Computed values

## amorphous InGaZnO4 (cooled at 3 K/ps), Ga atom (bonded to 4 O; 2.28 Å from the defect) at interstitial H (charge -1; as a hydroxyl; nearest metals Ga at 2.3 Å, Ga at 2.5 Å, In at 2.7 Å, In at 2.9 Å and Ga at 2.9 Å)
r2SCAN results
remark: not checked against measurements; a learned potential made the glass; it may ionize in a larger cell; metals trap two of the electrons, and in HSE06 such forms are almost never as stable as charge +1; includes a lasting rearrangement of the glass; without the cell's charged background, about 0.2 eV higher per unit of positive charge; with the core hole its sign may differ
initial-state Ga 1s binding-energy shift (relative to its element's mean in the defect-free film): 0.32 eV
initial-state Ga 1s binding-energy shift (relative to the same atom without the defect): -0.32 eV